Computed values

FeHfSb2Sc5 (space group Amm2); MACE-MPA-0 (machine-learned potential); G_Hill: 41.44 GPa; aggregate Young's modulus Y (VRH): 105.4 GPa; largest normal-mode wavenumber at the simulation cell's Brillouin-zone center: 217.2 1/cm; formation energy referenced to the P-62m phases of Sc6FeSb2 and Hf6FeSb2: 27.81 meV/atom; Poisson's ratio from the Hill-averaged bulk and shear moduli: 0.272; polycrystalline longitudinal sound velocity: 4.703 km/s
Bi2Se3 (space group C2/m); SevenNet-l3i5+D3(BJ) (machine-learned potential); G_Hill: 15.49 GPa; aggregate Young's modulus Y (VRH): 39.99 GPa; C11: 69.45 GPa; C12: 27.79 GPa; C13: 23.31 GPa; C33: 29.93 GPa [experiment: Bi2Se3 (R-3m): Young's modulus 58.6 GPa (thin film on sapphire, approximate value)]